Computed values

When C on O's site next to W on Hf's site in monoclinic HfO2 [P21/c] (charge -1, spin 1/2, on the O site with 4 Hf at a mean 2.20 Å, about C1 symmetry, nucleus: W with 1 C at 1.85 Å and 6 O at 2.00 to 2.71 Å, part of the defect and with the most spin) is calculated with PBEsol on HSE06 geometries (remark: transition-metal guests' couplings missed their lab check; the orbital term is left out, and may be large; the isotropic part lacks core polarization), the axial ¹⁸³W hyperfine coupling b (A∥ = a + 2b) is -31.9 MHz.